DFT results

## MgZn₄Se₄Te in Imm2
rVV10 results
calculated minimum direct energy gap: 0.959 eV

## δ′-NbN in P63/mmc, +1.6% uniaxial strain along [0001], other dimensions held
HSE12 results
remark: without LO-TO splitting
maximum zone-center phonon frequency (no LO-TO splitting): 687 cm⁻¹